Formula  Space group  Theory  Result
tetragonal Rh$_{3}$Y$_{2}$Ca  P4/mmm  DFT (r2SCAN)  resistivity times mean free path along worst axis 13.5 ×10⁻¹⁶ Ω m²
tetragonal SnPd$_{2}$BaP  P4/nmm  DFT (r2SCAN)  density 7.73 g/cm³